DFT results

Crystal, System, Theory, Remark, log10 of the rate per molecule in s⁻¹ at a co-reactant partial pressure of 100 Pa and 200 °C, log10 of the rate per molecule in s⁻¹ at a co-reactant partial pressure of 100 Pa and 300 °C, log10 of the rate per molecule in s⁻¹ at a co-reactant partial pressure of 100 Pa and 400 °C
gas-phase reaction MgCp2 + H2O → MgCp(OH) + CpH, -, transition-state theory on CCSD(T)//PBE0-D3(BJ), not checked against measurements; the saddle lies below the separated products; the barrier from the reactants' complex may be much higher, 0.1, 0.7, 1.1
gas-phase reaction AlHMe2 + NH3 → AlMe2(NH2) + H2, -, transition-state theory on ωB97M-V//PBE0-D3(BJ), not checked against measurements; the barrier from the reactants' complex may be much higher, 1.6, 1.8, 2.0
gas-phase reaction Ta(OMe)5 + H2O → Ta(OH)(OMe)4 + MeOH, -, transition-state theory on ωB97M-V//PBE0-D3(BJ), not checked against measurements; the saddle lies below the separated products; the reactants first form a complex; the barrier from the reactants' complex may be much higher, 3.5, 3.2, 3.0
gas-phase reaction InMe2(dmp) + NH3 → InMe(NH2)(dmp) + CH4, dmp: 3-dimethylaminopropyl, transition-state theory on r2SCAN-D4//PBE0-D3(BJ), not checked against measurements; the barrier from the reactants' complex may be much higher, -6.6, -5.0, -3.9
gas-phase reaction Ru(EtCp)2 + HF → Ru(EtCp)F + EtCpH, -, transition-state theory on ωB97M(2)//PBE0-D3(BJ), not checked against measurements; the saddle lies below the separated products; the barrier from the reactants' complex may be much higher, -19.7, -14.5, -10.9
the gas-phase reaction Ge(OtBu)4 + H2O → Ge(OH)(OtBu)3 + tBuOH, -, transition-state theory on PBE0-D3(BJ), not checked against measurements; the barrier from the reactants' complex may be much higher, -6.8, -5.2, -4.1
the gas-phase reaction WCp2H2 + HF → WCpH2F + CpH, -, transition-state theory on PBE0-D3(BJ), not checked against measurements; the barrier from the reactants' complex may be much higher, -13.1, -10.2, -8.3
gas-phase reaction IrCl(CO)2 + NH3 → Ir(NH2)(CO)2 + HCl, -, transition-state theory on ωB97M(2)//PBE0-D3(BJ), not checked against measurements; the saddle lies below the separated products; a lower saddle may have been missed; the barrier from the reactants' complex may be much higher, -3.2, -2.2, -1.5
gas-phase reaction NiBr2 + NH3 → NiBr(NH2) + HBr, -, transition-state theory on PBE0-D3(BJ), not checked against measurements; the saddle lies below the separated products; the barrier from the reactants' complex may be much higher, -4.5, -3.0, -1.9
gas-phase reaction Ga(Me-amd) + H2O → Ga(OH) + HMe-amd, "Me-amd: N,N'-dimethylacetamidinato", transition-state theory on r2SCAN-D4//PBE0-D3(BJ), not checked against measurements; the saddle lies below the separated products; the reactants first form a complex; the barrier from the reactants' complex may be much higher, 4.6, 4.1, 3.8
gas-phase reaction Ga(NMe2)3 + H2O → Ga(NMe2)2(OH) + HNMe2, -, transition-state theory on CCSD(T)//PBE0-D3(BJ), not checked against measurements; the reactants first form a complex; the barrier from the reactants' complex may be much higher, 4.1, 3.8, 3.6
gas-phase reaction SiH3(NiPr2) + H2O → SiH2(NiPr2)(OH) + H2, -, transition-state theory on PBE0-D3(BJ), not checked against measurements; the barrier from the reactants' complex may be much higher, -12.1, -9.7, -8.0
gas-phase reaction WOBr4 + SiH4 → W(O)HBr3 + SiH3Br, -, transition-state theory on ωB97M-V//PBE0-D3(BJ), not checked against measurements, -5.4, -4.0, -3.0
gas-phase reaction WF6 + H2 → WHF5 + HF, -, transition-state theory on ωB97M-V//PBE0-D3(BJ), not checked against measurements, -15.9, -12.3, -9.8
gas-phase reaction SeMe2 + NH3 → SeMe(NH2) + CH4, -, transition-state theory on r2SCAN-D4//ωB97M-V, not checked against measurements; the program warned about an electronic state; the barrier from the reactants' complex may be much higher, -33.8, -27.3, -22.7
gas-phase reaction GaCp3 + H2O → GaCp2(OH) + CpH, -, transition-state theory on CCSD(T)//PBE0-D3(BJ), not checked against measurements; the barrier from the reactants' complex may be much higher, -0.1, 0.2, 0.5